Q: What does DFT-r2SCAN give for Cu7Mg3Si4 (C2/m, monoclinic)?
A: The plasma frequency is 5.16 eV, the rms Fermi velocity is 7.56 ×10⁵ m/s, the resistivity times mean free path is 14.7 ×10⁻¹⁶ Ω m², the lowest plasma frequency is 4.27 eV, the highest plasma frequency is 6.16 eV and the resistivity times mean free path along best axis is 10.7 ×10⁻¹⁶ Ω m².

Task: estimate the DFT-r2SCAN result for Pt5AuZn4 (P4/mmm).
Answer: plasma frequency 7.11 eV, rms Fermi velocity 10.4 ×10⁵ m/s, resistivity times mean free path 10.7 ×10⁻¹⁶ Ω m², lowest plasma frequency 6.99 eV, highest plasma frequency 7.33 eV and resistivity times mean free path along best axis 10.4 ×10⁻¹⁶ Ω m²